Relaxed structures from a DFT study of interstitial O near the interface of amorphous Al2O3 on β-Ga2O3(-201)

They can include metastable forms and reference structures, such as a clean host or a free molecule. Learned potentials proposed many of the starting structures, and made any amorphous part.

A periodic cell (Al48Ga60O163), relaxed in r2SCAN:
271
Lattice="10.5862 0 0 0.3246 10.5813 0 0 0 25.3893" pbc="T T T"
Al 0.468 9.921 0.037
Ga 5.976 8.679 0.134
Ga 3.686 6.658 0.222
Ga 9.885 2.257 0.349
Ga 7.841 0.142 0.435
Ga 1.7 4.237 0.436
O 3.391 4.855 0.815
O 5.455 6.943 0.796
O 7.612 9.074 1.04
O 0.995 2.671 1.079
O 6.213 4.015 1.148
O 0.404 5.511 1.072
O 4.767 9.953 1.105
O 9.6 0.473 1.185
O 3.889 1.912 1.233
O 8.393 6.134 1.164
O 6.658 1.436 1.26
O 2.617 7.696 1.282
O 10.499 8.495 1.311
O 1.858 10.432 1.312
O 8.829 3.393 1.412
Ga 6.475 5.888 2.023
Ga 4.354 3.768 2.084
Ga 2.091 1.609 2.227
Ga 1.051 7.193 2.248
Ga 8.706 8.03 2.19
Ga 3.22 9.28 2.17
Ga 5.078 0.803 2.42
Ga 7.284 2.907 2.476
Ga 9.399 4.954 2.482
Ga 10.858 10.125 2.633
O 4.953 5.316 3.125
O 2.779 3.219 3.156
O 7.136 7.368 3.159
O 3.331 0.397 3.297
O 5.519 2.538 3.329
O 7.676 4.652 3.349
O 9.91 6.729 3.254
O 2.091 6.039 3.42
O 4.303 8.196 3.409
O 1.506 8.846 3.406
O 0.647 1.09 3.486
O 9.272 9.461 3.45
O 6.473 10.268 3.5
O 8.343 1.778 3.591
O 10.543 3.938 3.564
Ga 3.801 6.506 3.954
Ga 6.001 8.549 4.008
Ga 10.026 2.277 4.146
Ga 1.679 4.367 4.069
Ga 7.809 0.116 4.154
Ga 9.767 6.924 5.127
Ga 3.215 0.554 5.153
Ga 5.397 2.685 5.19
Ga 7.575 4.806 5.198
Ga 1.397 8.993 5.248
O 4.917 0.994 5.711
O 7.095 3.118 5.741
O 9.284 5.242 5.707
O 0.867 7.315 5.726
O 3.086 9.465 5.742
O 4.239 3.882 5.923
O 1.513 4.518 5.926
O 6.422 6 5.929
O 3.68 6.637 5.856
O 8.621 8.118 5.91
O 5.873 8.748 5.884
O 7.705 0.31 5.989
O 2.092 1.755 5.959
O 9.897 2.428 5.989
O 10.81 10.218 5.963
Ga 4.87 5.418 6.938
Ga 1.921 6.272 6.939
Ga 7.069 7.546 6.927
Ga 4.118 8.39 6.934
Ga 0.528 1.178 6.982
Ga 8.129 2.072 7.007
Ga 2.713 3.287 6.975
Ga 10.319 4.184 6.97
Ga 9.252 9.64 6.974
Ga 6.274 10.535 6.973
O 2.548 7.818 7.949
O 9.338 0.832 8.001
O 6.577 1.488 8.017
O 0.956 2.939 7.98
O 8.757 3.62 7.994
O 3.121 5.059 7.97
O 0.373 5.704 7.983
O 5.297 7.166 7.958
O 7.48 9.286 7.962
O 4.738 9.929 7.974
O 8.125 6.494 8.14
O 1.573 0.107 8.199
O 3.772 2.234 8.218
O 5.91 4.35 8.195
O 10.302 8.575 8.182
Ga 7.599 4.842 8.729
Ga 3.268 0.549 8.761
Ga 5.449 2.685 8.839
Ga 9.807 6.905 8.764
Ga 1.406 9.008 8.764
Ga 0.848 3.073 9.836
Ga 2.982 5.203 9.834
Ga 5.193 7.322 9.825
Ga 7.363 9.436 9.822
Ga 9.204 0.973 9.861
O 0.325 1.405 10.388
O 2.542 3.509 10.394
O 4.679 5.643 10.372
O 6.886 7.764 10.369
O 9.056 9.86 10.38
O 5.846 0.032 10.581
O 3.122 0.677 10.614
O 10.29 4.305 10.569
O 7.553 5.034 10.56
O 1.846 6.394 10.644
O 9.706 7.071 10.617
O 4.017 8.48 10.623
O 1.27 9.143 10.618
O 8.036 2.15 10.676
O 5.362 2.815 10.717
Ga 8.757 3.744 11.543
Ga 1.357 0.328 11.623
Ga 7.92 6.692 11.637
Ga 10.089 8.8 11.648
Ga 4.633 10.021 11.627
Ga 6.491 1.468 11.688
Ga 3.563 2.455 11.675
Ga 5.675 4.666 11.666
Ga 0.289 5.837 11.671
Ga 2.455 7.922 11.659
O 2.002 1.854 12.632
O 7.174 3.934 12.647
O 6.29 6.244 12.584
O 10.706 10.347 12.614
O 4.672 1.136 12.708
O 4.161 4.019 12.656
O 9.21 5.52 12.704
O 8.558 8.18 12.66
O 2.857 9.638 12.671
O 7.561 0.334 12.794
O 9.734 2.626 12.779
O 1.321 4.717 12.837
O 0.697 7.593 12.77
O 5.673 8.985 12.873
O 3.442 6.889 12.959
Ga 9.192 0.964 13.333
O 6.865 2.691 13.265
Ga 0.826 3.041 13.373
Ga 2.979 5.182 13.465
Ga 5.135 7.34 13.46
Ga 7.384 9.307 13.455
Al 2.729 9.711 14.44
Al 4.573 1.135 14.503
Al 9.14 5.484 14.508
Al 0.517 7.649 14.58
O 8.657 3.884 15.037
O 4.377 10.086 14.987
O 6.147 1.502 15.13
Al 6.996 3.105 15.074
O 10.759 5.981 15.096
O 1.246 0.236 15.155
O 9.069 1.004 15.176
O 0.757 2.924 15.209
O 2.106 8.223 15.168
O 5.694 4.384 15.305
O 2.891 5.038 15.274
O 7.978 6.609 15.288
O 5.306 7.298 15.32
O 7.252 9.38 15.312
O 3.481 2.273 15.358
O 9.925 8.74 15.418
Al 6.401 5.974 15.901
Al 1.833 1.696 16.011
Al 4.039 3.848 16.111
Al 7.155 0.514 16.201
Al 9.679 2.772 16.15
Al 5.496 8.952 16.216
Al 10.432 10.371 16.173
Al 1.344 5.148 16.432
Al 8.411 8.133 16.364
O 7.735 2.461 16.777
Al 2.265 8.294 16.97
O 0.057 1.399 17.135
O 10.482 4.169 17.188
O 5.918 10.547 17.166
O 3.882 8.969 17.294
O 8.681 10.331 17.313
O 2.626 4.147 17.43
O 6.885 5.236 17.428
O 1.461 6.76 17.356
O 6.737 8.003 17.36
O 0.971 9.457 17.453
O 2.561 0.992 17.555
O 5.055 3.46 17.719
O 9.28 7.141 17.699
Al 4.022 0.059 17.95
Al 6.916 3.408 18.103
Al 1.017 0.421 18.293
Al 8.19 5.895 18.379
Al 3.768 4.089 18.74
Al 0.291 7.377 18.701
Al 7.762 0.438 18.922
Al 10.211 4.063 18.915
O 8.451 4.189 18.963
O 6.649 1.861 19.132
Al 6.611 8.208 19.128
O 10.671 5.708 19.567
O 2.078 7.872 19.633
O 4.342 0.415 19.683
O 4.149 5.537 19.665
O 7.476 6.749 19.748
O 4.909 8.309 19.725
O 7.524 9.551 19.775
O 9.124 0.636 19.949
O 0.449 2.832 19.865
O 10.276 8.538 19.939
O 1.141 0.134 19.959
O 3.466 2.908 20.017
Al 3.586 7.149 20.122
Al 5.208 2.033 20.254
Al 1.921 3.031 20.833
Al 4.405 9.681 20.814
Al 10.523 1.23 20.93
O 5.814 3.69 20.937
Al 1.219 9.063 20.857
Al 9.057 9.541 20.921
Al 5.022 5.269 21.331
Al 0.314 5.787 21.315
Al 7.979 6.455 21.424
O 1.652 4.626 21.674
O 9.233 5.198 21.849
O 4.077 6.829 21.807
O 2.903 9.393 21.775
O 10.602 10.19 21.949
O 5.418 1.444 21.955
O 1.559 1.784 21.966
O 0.896 7.289 22.009
O 8.643 7.986 21.959
O 6.394 6.203 22.094
O 5.533 9.286 22.102
O 9.492 2.172 22.25
O 8.143 10.503 22.348
Al 5.61 3.101 22.747
O 4.286 4.366 22.746
Al 6.156 0.038 22.755
Al 5.473 7.609 22.841
Al 8.891 3.699 22.907
Al 9.26 0.616 23.238
Al 2.651 4.736 23.167
O 7.189 3.675 23.483
Al 3.095 9.383 23.565
Al 1.738 1.695 23.691
Al 0.973 7.343 23.743
Al 8.62 8.266 23.706
O 6.909 7.937 24.007
O 3.054 0.504 24.104
O 2.069 3.384 24.151
O 2.186 6.102 24.218
O 4.255 8.126 24.196
O 9.862 7.015 24.253
O 1.521 8.926 24.27
O 0.238 1.005 24.368
O 5.268 2.389 24.396
O 9.757 4.118 24.415
O 9.414 9.705 24.425
O 6.194 10.476 24.508
O 8.261 1.657 24.682
Al 6.81 2.859 25.144
Al 4.486 0.949 25.15
Al 9.582 5.63 25.306

A periodic cell (Al48Ga60O163), relaxed in r2SCAN:
271
Lattice="10.5862 0 0 0.3246 10.5813 0 0 0 25.3893" pbc="T T T"
Al 0.465 9.929 0.036
Ga 5.968 8.68 0.13
Ga 3.683 6.653 0.22
Ga 7.833 0.142 0.429
Ga 9.881 2.252 0.354
Ga 1.698 4.231 0.448
O 3.387 4.85 0.819
O 5.452 6.936 0.784
O 7.609 9.07 1.033
O 0.992 2.664 1.082
O 0.407 5.511 1.071
O 4.766 9.949 1.102
O 9.594 0.467 1.184
O 3.886 1.908 1.235
O 6.209 4.013 1.155
O 8.392 6.128 1.163
O 6.652 1.431 1.259
O 2.612 7.69 1.277
O 10.493 8.488 1.308
O 1.853 10.425 1.311
O 8.817 3.385 1.409
Ga 6.462 5.879 2.021
Ga 4.347 3.756 2.088
Ga 2.083 1.596 2.23
Ga 1.046 7.18 2.243
Ga 8.697 8.019 2.186
Ga 3.217 9.269 2.166
Ga 5.072 0.788 2.419
Ga 7.274 2.896 2.481
Ga 9.385 4.943 2.483
Ga 10.848 10.108 2.634
O 4.947 5.303 3.126
O 2.77 3.205 3.157
O 7.128 7.354 3.151
O 3.322 0.379 3.292
O 5.51 2.521 3.332
O 9.903 6.711 3.254
O 7.67 4.634 3.358
O 2.085 6.023 3.418
O 4.297 8.178 3.407
O 1.501 8.826 3.398
O 0.636 1.075 3.483
O 9.263 9.441 3.451
O 6.463 10.246 3.497
O 8.334 1.758 3.586
O 10.533 3.923 3.559
Ga 3.794 6.489 3.957
Ga 5.995 8.528 4.013
Ga 10.014 2.261 4.143
Ga 1.67 4.352 4.068
Ga 7.798 0.097 4.15
Ga 9.768 6.878 5.128
Ga 3.208 0.516 5.151
Ga 5.389 2.646 5.196
Ga 7.569 4.766 5.211
Ga 1.4 8.946 5.24
O 4.909 0.952 5.704
O 7.089 3.075 5.741
O 9.279 5.202 5.713
O 0.867 7.27 5.724
O 3.086 9.423 5.735
O 4.237 3.843 5.936
O 1.507 4.485 5.926
O 6.417 5.96 5.942
O 3.679 6.601 5.859
O 8.616 8.046 5.937
O 5.874 8.704 5.89
O 10.806 10.163 5.943
O 7.694 0.257 5.986
O 2.081 1.717 5.95
O 9.881 2.391 5.987
Ga 4.865 5.38 6.948
Ga 1.914 6.229 6.946
Ga 4.114 8.348 6.933
Ga 0.52 1.127 6.957
Ga 8.115 2.029 7.017
Ga 2.697 3.251 6.972
Ga 10.299 4.143 6.979
Ga 7.064 7.482 6.959
Ga 9.25 9.583 6.959
Ga 6.267 10.483 6.967
O 9.347 0.757 7.96
O 6.55 1.448 7.994
O 0.934 2.895 7.969
O 8.738 3.58 8.001
O 3.114 5.021 7.977
O 0.363 5.66 7.989
O 5.291 7.128 7.969
O 2.544 7.774 7.95
O 7.477 9.226 7.968
O 4.728 9.887 7.966
O 1.563 0.053 8.182
O 3.748 2.192 8.209
O 5.905 4.318 8.211
O 8.094 6.409 8.218
O 10.293 8.515 8.186
Ga 3.253 0.504 8.751
Ga 5.424 2.651 8.816
Ga 7.581 4.752 8.831
Ga 9.791 6.848 8.78
Ga 1.398 8.958 8.763
Ga 9.262 0.856 9.812
Ga 0.816 3.034 9.823
Ga 2.966 5.166 9.846
Ga 5.176 7.28 9.837
Ga 7.371 9.354 9.827
O 0.36 1.338 10.362
O 2.504 3.47 10.378
O 4.659 5.612 10.395
O 6.879 7.685 10.393
O 9.07 9.771 10.375
O 8.09 2.067 10.486
O 6.181 10.56 10.544
O 3.134 0.65 10.606
O 10.244 4.263 10.553
O 9.667 6.998 10.641
O 4.012 8.458 10.62
O 1.262 9.102 10.618
O 5.346 2.808 10.694
O 7.45 4.849 10.716
O 1.822 6.355 10.657
Ga 1.358 0.297 11.633
Ga 6.539 1.448 11.559
Ga 3.558 2.429 11.642
Ga 8.765 3.601 11.55
Ga 2.446 7.898 11.648
Ga 4.642 10.011 11.616
Ga 5.614 4.635 11.748
Ga 0.245 5.786 11.667
Ga 7.884 6.627 11.697
Ga 10.079 8.75 11.672
O 4.016 4.033 12.612
O 6.253 6.215 12.628
O 10.711 10.298 12.632
O 7.576 0.327 12.744
O 4.744 1.185 12.67
O 2.045 1.806 12.654
O 9.858 2.53 12.715
O 7.387 2.818 12.674
O 9.115 5.428 12.727
O 8.541 8.139 12.687
O 2.867 9.634 12.661
O 0.675 7.565 12.775
O 1.254 4.713 12.857
O 5.669 8.978 12.856
O 3.422 6.899 12.967
Ga 9.199 0.941 13.331
O 6.526 3.77 13.303
Ga 0.88 3.008 13.386
Ga 7.378 9.319 13.436
Ga 2.906 5.212 13.469
Ga 5.113 7.349 13.48
Al 2.751 9.786 14.425
Al 4.627 1.258 14.461
Al 9.116 5.554 14.537
Al 0.525 7.706 14.583
O 4.401 10.209 14.942
O 6.243 1.701 14.976
O 8.656 3.939 15.045
Al 6.926 3.367 15.07
O 10.737 6.049 15.11
O 1.264 0.302 15.157
O 9.058 1.044 15.174
O 0.762 2.961 15.219
O 2.118 8.297 15.158
O 2.83 5.094 15.278
O 7.964 6.694 15.325
O 5.275 7.433 15.326
O 7.25 9.484 15.285
O 3.52 2.363 15.364
O 9.94 8.808 15.414
O 5.613 4.602 15.452
Al 1.868 1.759 16.001
Al 7.215 0.681 16.125
Al 6.378 6.185 16.052
Al 9.671 2.822 16.151
Al 4.015 3.957 16.15
Al 5.502 9.099 16.162
Al 10.447 10.43 16.177
Al 1.333 5.224 16.439
Al 8.426 8.247 16.38
O 7.731 2.526 16.789
Al 2.284 8.377 16.959
O 5.598 0.124 17.081
O 10.614 1.45 17.145
O 10.49 4.226 17.188
O 1.471 6.84 17.348
O 6.704 8.045 17.33
O 3.895 9.091 17.267
O 8.663 10.36 17.277
O 2.643 4.24 17.459
O 6.92 5.298 17.485
O 0.987 9.529 17.453
O 2.559 1.092 17.562
O 9.288 7.218 17.711
O 5.067 3.49 17.769
Al 4.042 0.173 17.921
Al 6.928 3.456 18.136
Al 1.018 0.496 18.297
Al 8.254 5.931 18.41
Al 0.311 7.433 18.703
Al 3.779 4.125 18.773
Al 7.766 0.469 18.898
Al 10.234 4.09 18.916
O 8.481 4.216 18.988
O 6.673 1.896 19.15
Al 6.607 8.229 19.119
O 10.673 5.749 19.561
O 2.083 7.91 19.637
O 4.364 0.455 19.664
O 4.155 5.574 19.688
O 4.907 8.335 19.715
O 7.526 9.578 19.746
O 7.494 6.792 19.751
O 9.131 0.659 19.931
O 0.466 2.856 19.86
O 10.286 8.579 19.942
O 1.152 0.177 19.958
O 3.471 2.937 20.039
Al 3.585 7.185 20.139
Al 5.225 2.07 20.256
Al 1.926 3.054 20.846
Al 4.415 9.719 20.796
Al 10.52 1.258 20.929
O 5.821 3.723 20.946
Al 1.227 9.108 20.855
Al 9.056 9.574 20.912
Al 5.025 5.3 21.344
Al 0.315 5.816 21.314
Al 7.982 6.486 21.427
O 1.65 4.651 21.678
O 9.235 5.227 21.849
O 4.08 6.862 21.82
O 2.915 9.427 21.767
O 10.605 10.223 21.945
O 5.418 1.472 21.956
O 1.555 1.808 21.974
O 0.902 7.313 22.01
O 8.65 8.016 21.958
O 6.398 6.234 22.092
O 5.542 9.315 22.087
O 9.491 2.197 22.246
O 8.145 10.536 22.333
Al 6.159 0.065 22.751
Al 5.611 3.126 22.754
O 4.287 4.392 22.754
Al 5.477 7.642 22.838
Al 8.891 3.724 22.905
Al 9.258 0.637 23.235
Al 2.649 4.753 23.173
O 7.191 3.694 23.488
Al 3.101 9.405 23.56
Al 1.736 1.712 23.697
Al 0.98 7.361 23.743
Al 8.624 8.277 23.708
O 6.912 7.955 24.002
O 3.055 0.525 24.105
O 2.065 3.401 24.155
O 2.199 6.126 24.218
O 4.266 8.158 24.195
O 9.868 7.028 24.254
O 1.525 8.946 24.264
O 0.235 1.019 24.37
O 5.271 2.407 24.399
O 9.757 4.132 24.413
O 9.414 9.719 24.417
O 6.197 10.492 24.503
O 8.259 1.663 24.68
Al 4.491 0.963 25.148
Al 6.816 2.871 25.147
Al 9.588 5.64 25.305

A periodic cell (Al48Ga60O163), relaxed in r2SCAN:
271
Lattice="10.5862 0 0 0.3246 10.5813 0 0 0 25.3893" pbc="T T T"
Al 0.463 9.937 0.028
Ga 5.969 8.681 0.123
Ga 3.678 6.658 0.218
Ga 9.878 2.256 0.347
Ga 7.828 0.143 0.419
Ga 1.689 4.236 0.449
O 3.377 4.856 0.827
O 5.448 6.94 0.785
O 7.604 9.076 1.036
O 0.982 2.672 1.091
O 0.398 5.517 1.074
O 4.764 9.952 1.105
O 9.591 0.468 1.179
O 3.88 1.911 1.24
O 6.203 4.019 1.163
O 8.387 6.134 1.161
O 6.651 1.431 1.266
O 2.609 7.692 1.284
O 10.488 8.491 1.308
O 1.849 10.429 1.314
O 8.808 3.385 1.407
Ga 6.455 5.881 2.021
Ga 4.34 3.759 2.088
Ga 2.078 1.599 2.231
Ga 1.039 7.185 2.245
Ga 8.69 8.022 2.183
Ga 3.214 9.274 2.166
Ga 5.069 0.789 2.42
Ga 7.269 2.895 2.484
Ga 9.38 4.945 2.477
Ga 10.842 10.109 2.628
O 4.939 5.306 3.131
O 2.764 3.207 3.165
O 7.121 7.356 3.155
O 3.316 0.382 3.297
O 5.503 2.522 3.334
O 9.893 6.714 3.257
O 7.665 4.636 3.357
O 2.072 6.027 3.425
O 4.288 8.185 3.415
O 1.488 8.83 3.407
O 0.63 1.073 3.489
O 9.259 9.442 3.454
O 6.456 10.251 3.509
O 8.327 1.76 3.596
O 10.521 3.926 3.566
Ga 3.783 6.494 3.955
Ga 5.987 8.53 4.014
Ga 10.009 2.261 4.147
Ga 1.658 4.355 4.069
Ga 7.795 0.096 4.155
Ga 9.748 6.886 5.129
Ga 3.187 0.522 5.154
Ga 5.373 2.649 5.193
Ga 7.555 4.77 5.206
Ga 1.375 8.956 5.248
O 4.889 0.959 5.713
O 7.071 3.082 5.746
O 9.261 5.209 5.722
O 0.846 7.278 5.735
O 3.062 9.433 5.748
O 4.218 3.843 5.935
O 1.488 4.488 5.932
O 6.403 5.966 5.938
O 3.662 6.606 5.861
O 8.6 8.059 5.94
O 5.857 8.709 5.895
O 7.683 0.26 5.993
O 2.055 1.717 5.962
O 9.866 2.391 5.993
O 10.784 10.169 5.975
Ga 4.849 5.384 6.938
Ga 4.095 8.35 6.935
Ga 0.494 1.135 6.983
Ga 8.103 2.027 7.009
Ga 2.673 3.254 6.97
Ga 10.284 4.145 6.98
Ga 1.894 6.234 6.951
Ga 7.05 7.49 6.956
Ga 9.227 9.589 6.986
Ga 6.251 10.481 6.967
O 9.311 0.78 8.003
O 6.542 1.444 7.996
O 0.909 2.901 7.988
O 8.728 3.574 8.008
O 3.101 5.024 7.977
O 0.347 5.657 8.004
O 5.274 7.124 7.97
O 2.524 7.777 7.954
O 7.454 9.23 7.983
O 4.71 9.89 7.971
O 1.531 0.062 8.209
O 3.717 2.192 8.2
O 5.891 4.322 8.2
O 8.082 6.424 8.208
O 10.27 8.515 8.204
Ga 3.23 0.504 8.745
Ga 5.401 2.647 8.774
Ga 7.574 4.762 8.8
Ga 9.775 6.846 8.793
Ga 1.376 8.958 8.768
Ga 0.759 3.054 9.842
Ga 2.963 5.164 9.842
Ga 5.168 7.256 9.836
Ga 7.344 9.37 9.846
Ga 9.183 0.916 9.863
O 0.295 1.367 10.412
O 2.466 3.479 10.382
O 4.658 5.589 10.419
O 6.855 7.694 10.415
O 9.047 9.797 10.383
O 5.843 0 10.576
O 3.097 0.639 10.604
O 8.019 2.133 10.607
O 5.28 2.778 10.635
O 10.194 4.246 10.627
O 3.994 8.441 10.601
O 1.247 9.088 10.625
O 7.463 4.906 10.662
O 1.81 6.342 10.652
O 9.659 6.991 10.658
Ga 1.344 0.277 11.617
Ga 6.476 1.531 11.625
Ga 3.512 2.424 11.598
Ga 4.635 9.98 11.598
Ga 8.645 3.665 11.66
Ga 5.679 4.542 11.696
Ga 0.245 5.765 11.687
Ga 7.881 6.637 11.703
Ga 2.446 7.87 11.652
Ga 10.073 8.739 11.662
O 10.708 10.284 12.626
O 7.564 0.39 12.71
O 4.699 1.165 12.653
O 1.998 1.802 12.654
O 6.892 3.333 12.72
O 4.104 3.951 12.654
O 6.309 6.084 12.683
O 8.521 8.17 12.665
O 2.859 9.605 12.657
O 9.685 2.576 12.83
O 1.285 4.669 12.844
O 9.103 5.417 12.78
O 0.681 7.528 12.78
O 5.665 8.929 12.834
O 3.456 6.844 12.934
Ga 9.208 0.892 13.355
Ga 0.801 2.994 13.388
Ga 7.356 9.358 13.406
Ga 2.95 5.152 13.455
Ga 5.151 7.276 13.466
Al 4.297 1.284 14.378
Al 2.747 9.708 14.427
Al 6.829 3.504 14.52
Al 9.121 5.51 14.609
Al 0.57 7.62 14.595
O 6.922 1.638 14.789
O 4.378 10.214 14.922
O 5.606 2.201 15.118
O 8.499 3.917 15.113
O 10.763 5.968 15.121
O 1.274 0.234 15.152
O 9.154 0.922 15.2
O 0.632 2.909 15.205
O 5.637 4.711 15.209
O 2.169 8.215 15.163
O 3.282 2.412 15.306
O 2.847 5.1 15.265
O 8.015 6.709 15.332
O 5.323 7.453 15.3
O 7.297 9.473 15.255
O 10.016 8.731 15.407
Al 1.748 1.735 16.046
Al 6.423 6.178 15.994
Al 4.034 3.942 16.085
Al 5.573 9.095 16.14
Al 7.426 0.571 16.161
Al 9.611 2.746 16.212
Al 10.559 10.322 16.169
Al 8.496 8.262 16.425
Al 1.347 5.18 16.457
O 5.691 0.14 17.033
Al 2.369 8.31 16.97
O 0.137 1.379 17.141
O 8.004 2.202 17.129
O 10.479 4.178 17.196
O 3.976 9.075 17.245
O 6.742 8.041 17.323
O 8.778 10.139 17.271
O 2.644 4.213 17.439
O 6.941 5.245 17.412
O 1.51 6.796 17.353
O 2.621 1.051 17.541
O 1.077 9.459 17.463
O 5.083 3.52 17.646
O 9.325 7.173 17.715
Al 4.123 0.173 17.894
Al 6.972 3.399 18.094
Al 1.111 0.426 18.302
Al 8.226 5.925 18.382
Al 3.813 4.119 18.721
Al 0.339 7.418 18.7
Al 7.804 0.564 18.83
Al 10.225 4.094 18.928
O 8.471 4.238 19.002
Al 6.634 8.265 19.105
O 6.611 1.92 19.18
O 10.711 5.739 19.565
O 2.111 7.901 19.633
O 4.377 0.44 19.655
O 4.184 5.558 19.668
O 7.492 6.806 19.727
O 4.93 8.332 19.709
O 7.545 9.638 19.695
O 9.148 0.692 19.905
O 0.474 2.866 19.868
O 10.306 8.585 19.926
O 1.175 0.169 19.97
O 3.49 2.939 20.001
Al 3.615 7.17 20.121
Al 5.206 2.066 20.289
Al 1.947 3.067 20.829
Al 4.419 9.71 20.788
Al 10.536 1.273 20.913
Al 1.235 9.099 20.86
Al 9.057 9.605 20.865
O 5.815 3.715 20.983
Al 5.034 5.294 21.348
Al 0.332 5.817 21.313
Al 7.991 6.496 21.401
O 1.67 4.656 21.68
O 9.245 5.238 21.846
O 4.091 6.858 21.808
O 2.922 9.424 21.771
O 8.647 8.035 21.928
O 10.603 10.237 21.929
O 5.387 1.469 21.985
O 1.581 1.821 21.965
O 0.908 7.323 22.006
O 6.412 6.237 22.081
O 5.549 9.312 22.081
O 9.502 2.21 22.244
O 8.143 10.552 22.318
Al 6.159 0.065 22.748
Al 5.609 3.132 22.772
O 4.293 4.407 22.778
Al 5.486 7.64 22.828
Al 8.894 3.735 22.902
Al 9.261 0.644 23.217
Al 2.652 4.756 23.181
O 7.196 3.701 23.499
Al 3.107 9.409 23.56
Al 1.741 1.716 23.688
Al 0.981 7.369 23.74
Al 8.627 8.288 23.678
O 6.919 7.959 23.996
O 3.057 0.528 24.109
O 2.063 3.403 24.161
O 2.195 6.131 24.222
O 9.867 7.038 24.243
O 4.271 8.158 24.192
O 1.528 8.951 24.265
O 0.239 1.025 24.364
O 5.276 2.415 24.417
O 9.758 4.142 24.414
O 9.412 9.725 24.406
O 6.201 10.494 24.505
O 8.26 1.667 24.68
Al 4.493 0.968 25.15
Al 6.825 2.88 25.154
Al 9.583 5.654 25.299
